crystal & system & theory & remark & maximum adsorption-induced Mg–C bond length change [Å] & largest change in C-C bond length on adsorption [Å] & maximum adsorption-induced C–H bond length change [Å] \\
\hline
MgCp2 + clean W(110) adsorption system & coverage 0.88 per nm², intact & r²SCAN+rVV10 & partly dissociated, with a bond stretched by over 18% & 1.365 & 0.083 & 0.067 \\